Calculated properties

- NbAl3 (niobium trialuminide) (space group I4/mmm, tetragonal), phosphorus interstitial, in equilibrium with PH3 and H2 at 1 bar each, compound phases excluded: r2SCAN meta-GGA (remark: not checked against measurements) log₁₀ solubility of P (P/host atomic ratio) at 100 °C -54.4, log₁₀ solubility of P (P/host atomic ratio) at 400 °C -29.8, log₁₀ solubility of P (P/host atomic ratio) at 800 °C -18.2
- ZrSi2 (space group Cmcm), interstitial P, P takes a site of Si and pushes that atom out, under 1 bar of P2, if no compound forms: PBEsol on rescaled r2SCAN geometries (remark: not checked against measurements) log₁₀ solubility of P (P/host atomic ratio) at 100 °C -28.5, log₁₀ solubility of P (P/host atomic ratio) at 400 °C -17.8, log₁₀ solubility of P (P/host atomic ratio) at 800 °C -12.7
- NbSi2 (niobium disilicide) (space group P6222, hexagonal), phosphorus interstitial, in equilibrium with PH3 and H2 at 1 bar each, compound phases excluded: RPBE on rescaled r2SCAN geometries (remark: not checked against measurements) log₁₀ solubility of P (P/host atomic ratio) at 100 °C -42.1, log₁₀ solubility of P (P/host atomic ratio) at 400 °C -23.3, log₁₀ solubility of P (P/host atomic ratio) at 800 °C -14.4
- Ni2Al3 (space group P-3m1, trigonal), phosphorus interstitial, P kicks out one Al and occupies its site, PH3 and H2 partial pressures of 1 bar each, neglecting compound formation: r2SCAN+rVV10 on rescaled r2SCAN geometries (remark: not checked against measurements) log₁₀ solubility of P (P/host atomic ratio) at 100 °C -7.0, log₁₀ solubility of P (P/host atomic ratio) at 400 °C -3.5